First-principles data

compound; space group; system; functional; remark; result
Cr2 O7 Si2; C2/m, #12; tin-for-chromium substitution, on 1 of 6 sublattice sites; GW (G0W0 from r²SCAN); "not the ground state; doubtful"; calculated widest gap near the Fermi level 1.751 eV
Mg5 Mn1 Pt6; Immm, #71; neutral platinum vacancy (next to 7 Mg, 1 Mn and 4 Pt), calculated in a cell of 24 atoms; r2SCAN meta-GGA; -; "mean outward shift of the defect site's first shell of neighbours -0.018 Å; largest shift of a host atom 0.103 Å"
Mo2 N4 Ti1 V1 (11-20) surface; P3m1, #156; film 5.6 angstroms in thickness; r²SCAN+SOC; -; work function 3.80 eV
Pb3SnSSe3; Amm2; -; r2SCAN meta-GGA; -; "calculated widest gap near the Fermi level 0.278 eV; calculated gap between filled and empty levels 0.278 eV"
CsRbNiCl5; Imm2; -; r2SCAN meta-GGA; -; "density 3.021 g/cm³; mean distance to the nearest neighbour 2.551 Å; lattice constant a 7.065 Å; lattice constant b 7.285 Å; lattice constant c 9.705 Å; mean distance from Cs to its 10 nearest neighbours 3.551 Å"
Fe5Pt3Pd2; P4/mmm; (110) surface, 7.6 Å film; DFT (PBEsol); -; "density of states within about 0.2 eV of the Fermi level 1.046 states/eV per atom; spin polarisation near the Fermi level -56.67 %; largest spin moment on one atom 3.158 μB"
Po1 Se3 (001) surface; Im-3m, #229; film 11.7 angstroms in thickness; SCAN+rVV10; doubtful; density of states within about 0.2 eV of the Fermi level 0.502 states/eV per atom
Ag2 Ge1 In2 O6 (010) surface; C2/m, #12; film 9.5 angstroms in thickness; HISS; -; calculated band gap 2.39 eV
B1 Ga4 In1 P6; P3m1, #156; neutral antisite gallium on the indium sublattice, 48 atoms per supercell, pure elements as reference; r2SCAN meta-GGA; -; formation energy -0.73 eV
Co1 Na3 O2; P42/mnm, #136; magnesium-for-sodium substitution (11-fold site), on 1 of 24 sublattice sites; WC; -; "net spin moment of the cell 15.07 μB; largest spin moment on one atom 1.663 μB"
As2 K2 Pb1 Sn1 (11-20) surface; P3m1, #156; film 6.3 angstroms in thickness; TM; -; calculated band gap 0.68 eV
WMoS3Se; Pm; sheet, 2 layers; rev-vdW-DF2; doubtful; ionization potential 5.83 eV